compound; functional; energy to give off solid I [eV per atom]; mass that the first step gives off as I [%]
vacancy-ordered double perovskite cesium hexaiodotellurate(IV); r2SCAN+rVV10; 0.34; 44.0